Y₂Sc₂InN₅ (space group I4mm, #107) | GGA-PBE | calculated lowest direct bandgap 0.266 eV
(010) KHS surface (space group P2₁/m, #11), 7.3 Å slab | GGA-PBE | ionization potential 4.8 eV
SrCu2Sb2 (space group P4/nmm), neutral Cu vacancy (5-fold site), 30-atom cell, from the pure elements | GGA-PBEsol | E_f 0.2 eV
YInGa4Al2N8 (space group Pm) | GGA-PBE | calculated electronic band gap 1.6 eV
1T-TiSSe, 2D form, thickness of 5 layers | r2SCAN+SOC (remark: doubtful: it includes the strain energy of another functional's geometry) | cleavage energy 0.1 J m-2
RuNbO₄ (space group Cmmm, #65) | optB88-vdW (remark: doubtful: it includes the strain energy of another functional's geometry) | E_form -2.1 eV per atom
ordered Hf₀.₅Ti₀.₅N (space group P4/mmm, #123), Nb_Hf defect, on 1 of 8 sublattice sites | GGA-PBEsol | a-axis lattice constant 3.088 angstrom | lattice constant c 4.357 angstrom | ⟨dNN⟩ (dopant site, 6-fold coordination) 2.195 angstrom | change in average atomic volume -0.537 %
Sn₃Se₂Te (space group Immm, #71) | GGA-PBE | E_form -0.4 eV per atom